Computed values

When Br1 F2 Rb1 in P6_3/mmc, no. 194 is calculated with r²SCAN, the calculated direct band gap is 3.41 eV.

We ran HSE on BaCr2AsO10 in P-1 and found that its calculated direct band gap is 4.12 eV and its calculated band-gap energy (incl. SOC) is 4.08 eV.

When BaCaSiO4 in P21/m is calculated with r²SCAN, the calculated direct band gap is 5.27 eV.

We ran HSE on Ac1 Br1 O8 Re2 in C2/m, no. 12 and found that its calculated direct band gap is 3.89 eV, its calculated band-gap energy (incl. SOC) is 3.64 eV and its calculated Eg^dir (with SOC) is 3.68 eV.

We ran r²SCAN on Ca1 H6 Mn1 Na1 in F-43m, no. 216 and found that its calculated direct band gap is 0.72 eV.

When Ag2 Ba1 Se2 in Pnma, no. 62 is calculated with HSE, the calculated direct band gap is 1.14 eV and the calculated band-gap energy (incl. SOC) is 1.11 eV.

We ran HSE on Cs2AgAmI6 in Fm-3m and found that its calculated direct band gap is 1.13 eV.

When ordered YSe1.75S0.25 in P1, no. 1 is calculated with HSE, the calculated direct band gap is 1.65 eV and the calculated band-gap energy (incl. SOC) is 0.43 eV.

We ran HSE on NaCa2MnBr8 in P2/m and found that its calculated direct band gap is 1.24 eV.

We ran HSE on CsLaCdS3 in Cmcm and found that its calculated direct band gap is 3.64 eV and its calculated band-gap energy (incl. SOC) is 3.61 eV.

When C14H12Cl6Si2 in P-1 is calculated with r2SCAN+rVV10, the calculated direct band gap is 4.40 eV.

We ran r2SCAN+rVV10 on Se4 Sn1 Zr1 in Cmc2_1, no. 36 and found that its calculated direct band gap is 0.68 eV and its calculated band-gap energy (incl. SOC) is 0.67 eV.

When Ag1 Ba1 Se2 Te1 Y1 in Cmcm, no. 63 is calculated with HSE, the calculated direct band gap is 1.84 eV, the calculated band-gap energy (incl. SOC) is 1.53 eV and the calculated Eg^dir (with SOC) is 1.67 eV.

We ran r²SCAN on SrCeAg2F8 in Pmmm and found that its calculated direct band gap is 0.39 eV.

We ran r²SCAN on diyttrium trisulfate in C2/c, no. 15 and found that its calculated direct band gap is 6.14 eV.

We ran HSE on Br4 K1 Li1 Mg1 in P2_1/m, no. 11 and found that its calculated direct band gap is 5.21 eV and its calculated band-gap energy (incl. SOC) is 5.15 eV.

We ran HSE on Co1 F2 O2 in P2/c, no. 13 and found that its calculated direct band gap is 4.48 eV.

We ran r²SCAN on Ca2 H6 Sr1 in Immm, no. 71 and found that its calculated direct band gap is 1.59 eV.

We ran HSE on B12 H12 Mn1 in C2/m, no. 12 and found that its calculated direct band gap is 4.98 eV.

We ran HSE on Na1 O4 S1 Tl1 in P31c, no. 159 and found that its calculated direct band gap is 5.66 eV, its calculated band-gap energy (incl. SOC) is 5.40 eV and its calculated Eg^dir (with SOC) is 5.45 eV.

When In2CrF6 in P-1 is calculated with HSE, the calculated direct band gap is 2.90 eV.

We ran HSE on Mo1 O5 Zr1 in C2/c, no. 15 and found that its calculated direct band gap is 3.62 eV and its calculated band-gap energy (incl. SOC) is 3.58 eV.

When Cl8 Ga3 K1 in C2/m, no. 12 is calculated with HSE, the calculated direct band gap is 5.14 eV and the calculated band-gap energy (incl. SOC) is 5.06 eV.

We ran HSE on F6 Fr2 Na1 Sb1 in Fm-3m, no. 225 and found that its calculated direct band gap is 5.65 eV, its calculated band-gap energy (incl. SOC) is 5.15 eV and its calculated Eg^dir (with SOC) is 5.52 eV.